Computed values

We ran r²SCAN on trigonal PbBi2O6 (#162) and found that its formation energy is -1.0 eV per atom.
When CaNi4Sb2 (R-3m) is calculated with MACE-MPA-0 (machine-learned potential), the formation energy is -0.3 eV per atom.
When rhombohedral Ga6BAs7 (#160) is calculated with GGA-PBEsol, the formation energy is -0.2 eV per atom.
When monoclinic SbBN2 (#11) is calculated with rev-vdW-DF2, the formation energy is 0.4 eV per atom.
When cubic perovskite AgNiF3 is calculated with GGA-PBEsol, the formation energy is -1.3 eV per atom.
When monoclinic PNO2H6 (#12) is calculated with r2SCAN+D3(BJ) (remark: doubtful: it includes the strain energy of another functional's geometry), the formation energy is 0.4 eV per atom. Experiment gives PNO2H6 (Cmme) a formation enthalpy of -180 kcal/mol (298 K).
When tetragonal Mg4Au3Sb (#139) is calculated with PET-MAD-S 1.6 (machine-learned potential) (remark: doubtful: it relaxed to a cell whose proportions differ from the given one's by over 8%), the formation energy is -0.5 eV per atom.
We ran HSE06 on Cr2GaC MAX phase (P63/mmc) and found that its formation energy is 0.4 eV per atom.
We ran RPA@r2SCAN on TiPd2O6 (P-31m) and found that its formation energy is -1.2 eV per atom.
We ran LDA on orthorhombic Zr3PbO (#63) (remark: doubtful: it includes the strain energy of another functional's geometry) and found that its formation energy is -1.4 eV per atom.
When trigonal W2TaS4Te2 (#156) is calculated with r2SCAN+D3(BJ) (remark: doubtful: it includes the strain energy of another functional's geometry), the formation energy is -0.7 eV per atom.
When cubic ZrRuCoGa (#216) is calculated with HSE06 (remark: doubtful: it includes the strain energy of another functional's geometry), the formation energy is -0.6 eV per atom.
When tetragonal SrLa2Nb2O9 (#139) is calculated with GGA-PBEsol, the formation energy is -3.2 eV per atom.
We ran GGA-PBEsol on hexagonal TaC2 (#191) and found that its formation energy is 1.3 eV per atom.
When monoclinic Ag3AuCd2Ge2S4Se4 (#5) is calculated with PET-MAD-S 1.6 (machine-learned potential), the formation energy is -0.4 eV per atom.
When monoclinic ordered Hf2.5Ti1.5W3 (#6) is calculated with PET-OMat-S (machine-learned potential), the formation energy is 0.1 eV per atom.
When rhombohedral ordered Hg0.6Cd0.4Se (#166) is calculated with GGA-PBEsol, the formation energy is -0.2 eV per atom.
When rhombohedral LiZnSeH (#166) is calculated with r²SCAN, the formation energy is -0.7 eV per atom.
When trigonal ZrRe3S5Te3 (#156) is calculated with rev-vdW-DF2, the formation energy is -0.4 eV per atom.
We ran TPSS on monoclinic Rb2KNaCu2As2 (#6) (remark: doubtful: it includes the strain energy of another functional's geometry) and found that its formation energy is -0.3 eV per atom.
When tetragonal Ba2SrTlO (#123) is calculated with MS-PBEl, the formation energy is -1.2 eV per atom.
We ran GGA-PBEsol on monoclinic Cd4HgS4Te (#8) and found that its formation energy is -0.5 eV per atom.
We ran GGA-PBEsol on trigonal Eu2GeN2O2 (#164) and found that its formation energy is -1.5 eV per atom.
When WFePt6 (P4/mmm) is calculated with MACE-MPA-0 (machine-learned potential), the formation energy is -0.2 eV per atom.
We ran r2SCAN+rVV10 on orthorhombic BaCd3O4 (#65) (remark: doubtful: it includes the strain energy of another functional's geometry) and found that its formation energy is -1.6 eV per atom.
We ran PET-OMAD-S (machine-learned potential) on tetragonal CaB2S4 (#87) and found that its formation energy is -0.9 eV per atom.
We ran HSE06 on cubic LiNbPtZn (#216) and found that its formation energy is -0.6 eV per atom.
We ran r²SCAN on rhombohedral Cs3TeO3F3 (#146) and found that its formation energy is -2.2 eV per atom.
When tetragonal Fe5GaGe2 (#139) is calculated with GGA-PBEsol, the formation energy is -0.1 eV per atom.
We ran GGA-PBEsol on orthorhombic Fe2CoNiGe8 (#71) and found that its formation energy is -0.1 eV per atom.
When tetragonal Co3Ga2Al (#139) is calculated with PET-OMat-S (machine-learned potential), the formation energy is -0.4 eV per atom.
We ran r2SCAN-L on rhombohedral NaLaHf2O6 (#146) and found that its formation energy is -3.5 eV per atom.